DFT results

[DFT (r2SCAN)] V_O with 2 added H near the m-HfO2(001)/a-SiO2 interface, 2.0 Å into the amorphous SiO2 from interface 1 (remark: one site in one model; a nearby site is lower; a lower state of another sort isn't counted; not checked against measurements): binding energy (positive if bound) relative to 2 separate atoms of interstitial H 3.2 Å into the amorphous SiO2 (Fermi level at the CBM of monoclinic HfO2) = 1.02 eV